DFT results

| Compound | Symmetry | Case | Theory | Remark | Result |
|---|---|---|---|---|---|
| tetragonal AlZn2MgCa | I-4m2 | -1.5% biaxial strain in the (001) plane | r2SCAN | - | lowest ω_opt(Γ) (< 0 if imaginary) 112.2 1/cm |
| orthorhombic CuAu2Ni | Pmmm | - | r2SCAN | - | ΔEf 0.04 eV per atom |
| tetragonal ZnCsRbO2 | I4mm | - | HSE06 | - | ρ 4.091 g/cm^3; ⟨dNN⟩ 2.198 Å; unit-cell parameter a 4.321 Å; c lattice constant 13.73 Å; ⟨dNN⟩ (Cs site, 5-fold coordination) 3.052 Å |
| rhombohedral Hg4MgS4Se | R3m | +1.6% biaxial strain in the (0001) plane, other dimensions held | PBEsol+D3(BJ) | - | elastic strain energy 5.605 meV/atom; mean in-plane stress σ∥ (positive = tensile) 2.181 GPa |
| monoclinic V2SrO6 | C2/m | at 2 GPa | DD-r2SCANH | - | computed direct band gap 4.747 eV |
| Pb3CdSeTe3 | Amm2 | - | HISS | - | lowest ω_opt(Γ) (< 0 if imaginary) 32.43 1/cm |
| orthorhombic LiNa5TePo2 | Imm2 | - | PET-MAD-S 1.6 (machine-learned potential) | - | isotropic aggregate VS 1.638 km/s; elastic Debye temperature θD 170.8 K |
| Li2VI3F | Immm | - | PBEsol | without LO-TO splitting | highest Γ-point phonon frequency 479 1/cm |
| monoclinic NiMnP4 | P2/m | - | HSE06 | - | computed bandgap energy 0.00 eV |
| cubic ZnW6Si | Pm-3 | - | r2SCAN | - | cell volume per atom 15.0 A^3/atom |
| tetragonal In3CuAs2S2 | P-4m2 | on the lattice of CuIn3P2S2 | HSE06 | - | lowest ω_opt(Γ) (< 0 if imaginary) 41.91 1/cm |
| tetragonal ZnBeTe2 | I-42d | - | r2SCAN | - | harmonic mean of the directional hole effective masses 0.275 mₑ |